Q: What does CCSD(T)//ωB97X-D3(BJ) give for the gas-phase dissociation GaMe3(AsH3) → GaMe2(AsH3) + CH3 (remark: not checked against measurements)?
A: The bond dissociation energy (BDE) at 0 K is 3.28 eV.

Task: estimate the r²SCAN-D4//ωB97X-D3(BJ) result for the gas-phase dissociation BH2(iPr) → BH(iPr) + H (remark: not checked against measurements).
Answer: bond dissociation energy (BDE) at 0 K 4.23 eV

Q: What does ωB97M-V//ωB97X-D3(BJ) give for the gas-phase dissociation OMCTS → C8H23O4Si4 (SMILES [CH2][Si]1(C)O[Si](C)(C)O[Si](C)(C)O[Si](C)(C)O1) + H (parent molecule: octamethylcyclotetrasiloxane) (remark: not checked against measurements)?
A: The bond dissociation energy (BDE) at 0 K is 4.34 eV.

Q: What does CCSD(T)//ωB97X-D3(BJ) give for the gas-phase dissociation MoO2MeCl → Mo(O)MeCl + O (remark: not checked against measurements; some of this molecule's thresholds have a large triples correction)?
A: The bond dissociation energy (BDE) at 0 K is 6.53 eV.

Task: estimate the CCSD(T)//ωB97X-D3(BJ) result for vapor-phase RuCl3(NH2) splitting into neutral RuCl3 and NH2 fragments (remark: not checked against measurements; some of this molecule's thresholds have a large triples correction).
Answer: bond dissociation energy (BDE) at 0 K 2.54 eV

Q: What does ωB97M-V//ωB97X-D3(BJ) give for the gas-phase dissociation AlMe3 → AlMe2 + CH3 (remark: not checked against measurements)?
A: The bond dissociation energy (BDE) at 0 K is 3.63 eV.

Task: estimate the B2GP-PLYP-D3(BJ)//ωB97X-D3(BJ) result for the gas-phase dissociation AgCl(C2H4) → AgCl + C2H4 (remark: not checked against measurements).
Answer: bond dissociation energy (BDE) at 0 K 1.20 eV

Q: What does ωB97M-V//ωB97X-D3(BJ) give for the gas-phase dissociation InMe(SMe) → InMe + SMe (remark: not checked against measurements)?
A: The bond dissociation energy (BDE) at 0 K is 1.55 eV.